Computed values

DFT-r2SCAN run on orthorhombic TaNb3O8F4 [Pmm2] (remark: doubtful) finished: electron effective mass = 0.66 m_e
HSEsol run on Al2TeSe4 [I4/m] (remark: doubtful) finished: electron effective mass = 0.64 m_e